## GaScIn2O6 (No. 146), -0.8% uniaxial strain along [11-20]
PET-OMat-S (machine-learned potential) results
energy relative to the unstrained cell: 0.478 meV/atom
uniaxial stress, positive in tension: -1.570 GPa